Simulation summary

a-InGaZnO₄ (low density, 5.24 g/cc), O atom (neighbours Ga at 2.02 Å (which has 5 O), Ga at 2.08 Å (4 O), In at 2.14 Å (4 O), In at 2.24 Å (5 O)), sample 3, generated by quenching, no defect introduced, smeared by 1 eV, energy axis anchored to the peak position measured for ZnO by r2SCAN with half a core hole (remark: such values missed their lab check; a learned potential made the glass) -> energy of the 5th of 5 peaks in the oxygen K-edge X-ray absorption spectrum 544.9 eV